Within r2SCAN, the thallium dysprosium telluride TlDyTe2 in R-3m, No. 166 is found to have a shear modulus of 21 GPa and a Young's modulus of 52 GPa.